First-principles data

At the ωB97X-D3(BJ) level, the pre-reaction complex of the gas-phase ligand exchange AlCl3 + SiH3N(CH3)2 → Al(N(CH3)2)Cl2 + SiH3Cl (2S+1 = 1) shows an entropy with respect to the infinitely separated reactants (298 K, 1 bar) of -180.5 J/(mol K) and a net charge of the first reactant fragment from Hirshfeld population analysis of -0.31 e.

According to ωB97X-D3(BJ), the product complex of the gas-phase protolysis Ti(N(CH3)2)4 + N2H4 → Ti(N(CH3)2)3(NH2NH) + HN(CH3)2 (2S+1 = 1) has an entropy with respect to the infinitely separated reactants (298 K, 1 bar) of -188.2 J/(mol K) and a net charge of the first reactant fragment from Hirshfeld population analysis of 0.05 e.

According to ωB97X-D3(BJ), the reactant complex of the gas-phase abstraction Ru(dmbd)(CO)3 + NH2 → Ru(CH3C(CH2)C(CH2)CH2)(CO)3 + NH3 (doublet; dmbd: 2,3-dimethylbutadiene) has an entropy with respect to the infinitely separated reactants (298 K, 1 bar) of -119.2 J/(mol K), a net charge of the first reactant fragment from Hirshfeld population analysis of -0.02 e and a fragment spin population of reactant 1 of 0.03.

At the ωB97X-D3(BJ) level, the reactant complex of the gas-phase ligand exchange CuCl + BH3 → CuH + BH2Cl (singlet) shows an entropy with respect to the infinitely separated reactants (298 K, 1 bar) of -122.3 J/(mol K), a Cu–B distance for the extra bond between the two reactants of 2.04 Å, a Cu-B Mayer bond order (extra bond between the reactants) of 0.55, a Cu–H distance for the extra bond between the two reactants of 1.82 Å, a Cu-H Mayer bond order (extra bond between the reactants) of 0.21 and a net charge of the first reactant fragment from Hirshfeld population analysis of -0.06 e.

According to ωB97X-D3(BJ), the reactant complex for gas-phase oxidative addition of N2H4 to PtCl2(CO)2 to give Pt(NH2)2Cl2(CO)2 (2S+1 = 1) has an entropy with respect to the infinitely separated reactants (298 K, 1 bar) of -136.3 J/(mol K) and a net charge of the first reactant fragment from Hirshfeld population analysis of -0.01 e.

According to ωB97X-D3(BJ), an intermediate in the gas-phase ligand metathesis Al(CH3)3 + AlH3 → AlH(CH3)2 + AlH2(CH3) (in the singlet state, with the new bonds and those yet to be cleaved) has an entropy with respect to the infinitely separated reactants (298 K, 1 bar) of -151.8 J/(mol K), an Al–Al distance (additional bond between the reactants) of 2.57 Å, a MBO of the additional inter-reactant Al–Al bond of 0.28 and a net charge of the first reactant fragment from Hirshfeld population analysis of 0.07 e.

According to ωB97X-D3(BJ), an intermediate in the gas-phase formation of RuH4(PF3)3 from RuH2(PF3)3 and H2 via oxidative addition (in the singlet state, with the new bonds and those yet to be cleaved) has an entropy with respect to the infinitely separated reactants (298 K, 1 bar) of -117.5 J/(mol K) and a net charge of the first reactant fragment from Hirshfeld population analysis of -0.04 e.

At the ωB97X-D3(BJ) level, an intermediate of the gas-phase addition MoOF4 + BCl3 → Mo(BCl2O)ClF4 (singlet, with both the old and the new bonds) shows an entropy with respect to the infinitely separated reactants (298 K, 1 bar) of -168.0 J/(mol K) and a net charge of the first reactant fragment from Hirshfeld population analysis of 0.10 e.